First-principles data

formula; space group; case; method; remark; result
HfTiO4; C2/m; (001) surface, 12.9 Å film; hybrid DFT (HSE06); -; valence band maximum below the vacuum level 7.77 eV
Ge3Si3N8; P-6; neutral N vacancy (next to 3 Si), 28-atom cell, from the pure elements; DFT (r2SCAN); doubtful: it includes the strain energy of another functional's geometry; ΔEf 6.24 eV
Ta2VC3; I4/mmm, No. 139; (110) face, t_film = 4.4 Å; DFT (PBE); -; γ_surf 1.63 J/m^2
TiMoAl6; C2/m; V substituting for Mo, 1 in 6; DFT (r2SCAN); -; average DOS within approximately ±0.4 eV of the Fermi level 0.254 states/eV per atom
HfTi2N3; Immm, No. 71; (010) face, t_film = 6.5 Å; DFT (PBE); -; average DOS within approximately ±0.2 eV of the Fermi level 0.385 states/eV per atom
Y2Sc2AlN5; Cm; -; vdW-DF-cx; doubtful: it includes the strain energy of another functional's geometry; enthalpy of formation -2.00 eV atom⁻¹
NbW4; I4/mmm, No. 139; (110) face, t_film = 9.0 Å; DFT (r2SCAN); -; work function φ 4.73 eV
CoWP; Pnma, No. 62; (010) face, t_film = 5.6 Å; DFT (PBE); -; γ_surf 2.43 J/m^2
WSSe; P3m1, No. 156; freestanding sheet, 2 layers thick; PBE+D3(BJ); -; conduction-band effective mass 0.57 m0
IrCuAl2; Cmme; neutral Cu-on-Ir antisite, 32-atom cell; DFT (r2SCAN); -; average DOS within approximately ±0.4 eV of the Fermi level 0.183 states/eV per atom
VWN2; Imm2, No. 44; (100) face, t_film = 7.0 Å; DFT (r2SCAN); -; average DOS within approximately ±0.2 eV of the Fermi level 0.505 states/eV per atom
fcc lanthanum trihydride; -; (110) face, t_film = 11.7 Å; DFT (PBE); -; valence band maximum below the vacuum level 2.44 eV
FeCoNi; C2/m, No. 12; -; DFT (PBEsol); -; "average DOS within approximately ±0.2 eV of the Fermi level 0.857 states/eV per atom; electron spin polarization in an energy window around EF -57.90 %; maximum spin magnetic moment on a single atom 2.513 μ_B"
beta-tin silicon; -; (110) face, t_film = 6.8 Å; DFT-LDA; doubtful: the k-mesh, or the interpolation on it, may be too coarse; average DOS within approximately ±0.2 eV of the Fermi level 0.445 states/eV per atom
tantalum; -; (001) thin film, around 10 angstroms thick, outermost tantalum swapped out for tungsten; DFT (PBE); -; average DOS within approximately ±0.2 eV of the Fermi level 1.451 states/eV per atom
Bi4Sb2Te9; C2/m, No. 12; -; MACE-MPA-0+D3(BJ) (machine-learned potential); -; frequency of the lowest Γ-point optical mode (negative values denote imaginary frequencies) 38.05 1/cm
GeAlAsSe; P4/mmm, No. 123; (110) face, t_film = 13.7 Å; DFT (PBE); -; calculated VBM–CBM gap 0.00 eV
B2NP; R3m, No. 160; -; DFT-LDA; -; enthalpy of formation -0.45 eV atom⁻¹
Ge5C3; P-43m, No. 215; -; DFT (PBE); -; "mass per unit volume 5.574 g/cc; nearest-neighbor distance averaged over all atoms 2.107 Å; cell length a 4.918 Å; average bond length from Ge to its 4 closest atoms 2.165 Å"
YIn3N4; Pm-3m, No. 221; Se_N center (next to 4 In and 2 Y), 1 out of 16; DFT (PBE); doubtful: the average over energy may be far from the value at the Fermi level itself, and can even change the other way; average DOS within approximately ±0.4 eV of the Fermi level 0.051 states/eV per atom
Sc2GaN3; I4/mmm, No. 139; -; DFT (PBEsol); -; calculated VBM–CBM gap 0.32 eV
NbVO5; Pmn21, No. 31; -; PET-MAD-S 1.6+D3(BJ) (machine-learned potential); -; frequency of the lowest Γ-point optical mode (negative values denote imaginary frequencies) 34.56 1/cm
tetragonal diplatinum silicide; -; Ga_Si center, 1 out of 8; DFT (PBEsol); doubtful: the cells may differ in a second way, such as a distortion that only some of them made, so their differences needn't come from the stated change; average DOS within approximately ±0.4 eV of the Fermi level 0.350 states/eV per atom
NbRu2Al; P4/mmm; -; MACE-MPA-0 (machine-learned potential); -; bulk elastic modulus 262 GPa